First-principles data

Formula  Case  Method  Remark  Result
the reaction Al(Me-amd)Cl2* → Al(Me-amd)Cl* + Cl* on Al/Ni-terminated NiAl(110)  Me-amd: N,N'-dimethylacetamidinate  r2SCAN+rVV10//rev-vdW-DF2  the same calculation in rev-vdW-DF2 missed its lab check; the saddle has no imaginary mode on a rigid slab; close to its periodic image, so may depend on the cell's size; DFT didn't follow the whole path  activation barrier from the adsorbed reactant 0.17 eV; energy of the transition state relative to the gas-phase reactant -1.49 eV
elementary step CCH2CH2CHCCH2CHC* + * → CCH2CH2CCCH2CHC* + H* on Ir(211)  -  r2SCAN+rVV10//rev-vdW-DF2  the same calculation in rev-vdW-DF2 missed its lab check  activation barrier from the adsorbed reactant 0.95 eV
the reaction BHN(C(CH3)(NCH(CH3)2))(CH(CH3)2)* → BN(C(CH3)(NCH(CH3)2))(CH(CH3)2)* + H* on Cu(111)  -  r2SCAN+rVV10//rev-vdW-DF2  the same calculation in rev-vdW-DF2 missed its lab check  activation barrier from the adsorbed reactant 0.31 eV
SiBrCl3_ads → SiCl3_ads + Br_ads on silicon-terminated TiSi2(111) with the C54 structure  -  optB88-vdW//rev-vdW-DF2  the same calculation in rev-vdW-DF2 missed its lab check  activation barrier from the adsorbed reactant 0.50 eV; energy of the transition state relative to the gas-phase reactant -0.03 eV
CH2C(ads) → CHC(ads) + H(ads) on Si-terminated NiSi2(111)  -  rev-vdW-DF2  this method missed its lab check  activation barrier from the adsorbed reactant 1.49 eV
the reaction CHC* → CH* + C* on Al/Sc-terminated Al3Sc(111)  -  RPBE//rev-vdW-DF2  -  activation barrier from the adsorbed reactant 1.23 eV
Mo(CO)4(a) → Mo(CO)3(a) + CO(a) on the molybdenum (111) surface  -  r2SCAN+rVV10//rev-vdW-DF2  the same calculation in rev-vdW-DF2 missed its lab check  activation barrier from the adsorbed reactant 0.07 eV
the reaction RhF4* → RhF3* + F* on Rh(111)  -  r2SCAN+rVV10//rev-vdW-DF2  the same calculation in rev-vdW-DF2 missed its lab check; the slab's lower magnetic state isn't used  activation barrier from the adsorbed reactant 0.85 eV